r2SCAN+rVV10 with spin–orbit coupling gives 1T-HfSe2 (monolayer, free-standing), defect: O adatom (remark: the same atoms are lower as another defect; such values missed their lab check) a (0/2-) defect level above the top of the valence band of 1.06 eV, a (0/2-) defect level below the bottom of the conduction band of -0.27 eV and a vacuum-referenced (0/-2) charge transition level of -4.66 eV. DD-r2SCAN gives an Al-site vacancy (V_Al) in wurtzite AlN (space group #186) (net magnetization 3 μB (q = 0), 2 μB (q = -1)) a (0/-) defect level above the top of the valence band of 2.51 eV and a (0/-) defect level below the bottom of the conduction band of 4.14 eV. HSE06 gives Mo-site Sn in free-standing 2H-MoS2 single layer (remark: such values missed their lab check) a (+/0) defect level above the top of the valence band of 0.39 eV, a (+/0) defect level below the bottom of the conduction band of 1.83 eV, a vacuum-referenced (+1/0) charge transition level of -5.99 eV, a (0/-) defect level above the top of the valence band of 1.25 eV, a (0/-) defect level below the bottom of the conduction band of 0.97 eV and a vacuum-referenced (0/-1) charge transition level of -5.12 eV. PBEsol on r2SCAN geometries gives an interstitial Y solute atom in hydrogen-containing amorphous silicon nitride (SiN:H, 20% H) (lowest-energy site per supercell, averaged over supercells) (remark: not checked against measurements; the glass is a bond-switching model) a (3+/+) defect level above the top of the valence band of 0.88 eV.